[MACE-MPA-0 (machine-learned potential)] Pd (Fm3̄m): VRH shear modulus G = 46.28 GPa, polycrystalline Young's modulus (Hill) = 125.1 GPa, stiffness matrix element C11 = 170.7 GPa, stiffness matrix element C12 = 125.5 GPa, stiffness matrix element C44 = 74.47 GPa; vs experiment: shear modulus 46.15 GPa (cubic, 298 K), Young's modulus 124 GPa (298 K), C11 234.1 GPa (fcc, 0 K), C12 177.1 GPa (single crystal, 293 K, ultrasonic), C44 72 GPa (cubic, single crystal, 298 K, adiabatic)
[r²SCAN] ordered Ta₀.₅Nb₀.₅P (Imm2), +1% biaxial strain in the (001) plane: V/N = 16.0 Å³ per atom
[SevenNet-0 (machine-learned potential)] CoSb₃ (Im3̄): heat of formation = -0.18 eV/atom; vs experiment: formation enthalpy -15 kcal/mol (298 K)
[PBE] VHo₂S₅ (Pbam): V/N = 19.3 Å³ per atom
[PET-OMat-S (machine-learned potential)] Zn₃Cd₃S₅Se (P3m1): heat of formation = -0.69 eV/atom
[PBEsol] Fe3Si (Pm-3m): stiffness matrix element C12 = 192.2 GPa, stiffness matrix element C44 = 124.9 GPa, highest spin magnetic moment among all atomic sites = 2.034 μB, νH = 0.359; vs experiment: Fe3Si (DO3, Fm-3m): ordered moment 2.23 μB (for Fe, D site, 8 nearest Fe neighbours, neutron diffraction)
[PBE] AgW (Pmma): density of states within about 0.2 eV of the Fermi energy = 0.727 states/eV per atom, mean Fermi speed = 4.262 10⁵ m/s
[PBE] CoTi (Pm-3m), on the lattice of CoFe: magnetization M = 0.18 μB per atom
[PBE] ZrSn3O8 (P2): electron effective mass m* = 0.28 m₀
[PET-OMat-S (machine-learned potential)] Na₉Si₄ (Cmcm): compression modulus = 20 GPa
[AM05] Ni₂SiO₄ spinel, +2.4% biaxial strain in the (111) plane, other dimensions held: calculated Eg = 0.39 eV
[PBE+D3(BJ)] SiSe2 (Ibam), +0.75% biaxial strain in the (100) plane: low-frequency dielectric constant = 6.9
[PBEsol] CoMnB₄ (Pmm2), +2.4% biaxial strain in the (001) plane: density of states within about 0.2 eV of the Fermi energy = 0.268 states/eV per atom, average in-plane stress (σxx + σyy)/2 (tensile > 0) = 14.08 GPa
[PBEsol] ordered Mg₀.₅Zn₀.₅Se₀.₂₅Te₀.₇₅ (Pm), +3% biaxial strain in the (001) plane: first-shell Se bond distance (max.) = 2.630 Å, strain perpendicular to the (001) plane = -2.089 %
[PBEsol] TiTaHf₂O₈ (Pmm2): V/N = 10.5 Å³ per atom
[MACE-MPA-0 (machine-learned potential)] Co₃Fe (Cmmm), -2.4% biaxial strain in the (001) plane: V/N = 10.9 Å³ per atom